DFT results

amorphous InGaZnO4 (cooled at 3 K/ps), O atom (bonded to 1 In, 2 Ga and 1 Zn; 2.88 Å from the defect) at an O vacancy holding one H (charge +1; as H on metal; the missing O was bonded to 1 In, 1 Ga and 2 Zn; nearest metals Zn at 1.7 Å, Zn at 1.8 Å, Ga at 2.1 Å, In at 3.0 Å and Zn at 3.2 Å) by r2SCAN meta-GGA (remark: such values missed their lab check; a learned potential made the glass; includes a lasting rearrangement of the glass) => oxygen-17 quadrupolar coupling C_Q -2.32 MHz, quadrupolar asymmetry 0.55